Simulation summary

cristobalite-type AlPO4 (I-4) was studied in BLYP, where its hole mass (harmonic mean over directions) equals 3.270 m_e, its shear modulus (Hill average) equals 24.79 GPa, its Young's modulus (Hill average) equals 54.70 GPa, its elastic constant C11 equals 73.04 GPa and its elastic constant C12 equals -27.40 GPa. When AlPO4 (α-quartz type, P3121) is measured, the shear modulus is 33.02 GPa (298 K, Hill average from single-crystal constants, ultrasonic pulse).